Calculated properties

| Crystal | Space group | Functional | Shear modulus G [GPa] | E [GPa] | experiment |
|---|---|---|---|---|---|
| triclinic Na3LiWO5 (sodium lithium tungsten oxide) | P-1 | r2SCAN meta-GGA | 47 | 114 | - |
| trigonal CaZn2P2 (calcium zinc phosphide) | P-3m1 | r2SCAN+rVV10 | 51 | 126 | - |
| Ti3AsN2 | P63/mmc | r2SCAN meta-GGA | 121 | 305 | - |
| tetragonal MgMnSe2 (magnesium manganese selenide) | P-4m2 | r2SCAN meta-GGA | 16 | 45 | - |
| tetragonal Y3Ni4B4C3 | I4/mmm | r2SCAN meta-GGA | 88 | 228 | - |
| tetragonal intermetallic Mg2RhAg | P4/mmm | r2SCAN meta-GGA | 42 | 110 | - |
| tetragonal ZrSnTe (zirconium tin telluride) | P4/nmm | r2SCAN+rVV10 | 61 | 150 | - |
| monoclinic SrYAgS3 (strontium yttrium silver sulfide) | C2/m | r2SCAN+rVV10 | 33 | 84 | - |
| Bi4Ta2O11 | P-1 | r2SCAN meta-GGA | 48 | 122 | - |
| tetragonal intermetallic Ti4Cd3 | I4/mmm | r2SCAN meta-GGA | 44 | 116 | - |
| YMgGa | P-62m | r2SCAN meta-GGA | 54 | 126 | - |
| monoclinic gallium orthoarsenate (GaAsO4) | P2/c | r2SCAN meta-GGA | 123 | 313 | - |
| tetragonal InMo4O6 (indium molybdenum oxide) | P4/mbm | r2SCAN meta-GGA | 72 | 189 | - |
| Ag2GeTe2Se | Cc | r2SCAN meta-GGA | 13 | 33 | - |
| orthorhombic Zr3AuO (zirconium gold oxide) | Cmcm | r2SCAN meta-GGA | 67 | 177 | - |
| orthorhombic Nb3S2 (niobium sulfide) | Pnma | r2SCAN+rVV10 | 80 | 210 | - |
| Ta2Ge | Pnma | r2SCAN meta-GGA | 108 | 277 | - |
| wurtzite-stannite CZGS | - | r2SCAN+rVV10 | 37 | 97 | - |
| tetragonal HgIn4Te3 (mercury indium telluride) | I-42m | r2SCAN+rVV10 | 7 | 20 | - |
| tetragonal Ni5SiB | P4/mmm | r2SCAN meta-GGA | 98 | 258 | - |
| alpha-lithium nitridoborate | - | r2SCAN meta-GGA | 52 | 126 | - |
| Ba2TaNb4O9 | P4/mmm | r2SCAN meta-GGA | 117 | 293 | - |
| RePd3 | P-6m2 | r2SCAN+rVV10 | 80 | 216 | - |
| rhodium metal (Rh) | - | r2SCAN meta-GGA | 163 | 411 | shear modulus 147 GPa (fcc), Young's modulus 372 GPa (298 K) |
| NaTa3O8 | P21/c | r2SCAN meta-GGA | 66 | 168 | - |
| orthorhombic Mg4Te3S | Pmm2 | r2SCAN+rVV10 | 15 | 40 | - |
| CaCd2Se2S | Cmc21 | r2SCAN+rVV10 | 9 | 26 | - |
| rhombohedral SrCa2CdO4 (strontium calcium cadmium oxide) | R-3m | r2SCAN meta-GGA | 62 | 157 | - |
| β-VTeO4 | - | r2SCAN+U | 30 | 71 | - |
| AlB2-type hafnium diboride | P6/mmm | r2SCAN+rVV10 | 256 | 578 | shear modulus 228 GPa, Young's modulus 500 GPa (298 K) |
| tetragonal Cu2BeGeS4 | I-4 | r2SCAN meta-GGA | 45 | 117 | - |
| triclinic Ag2CdZn3Ga2S8 | P1 | r2SCAN+rVV10 | 25 | 66 | - |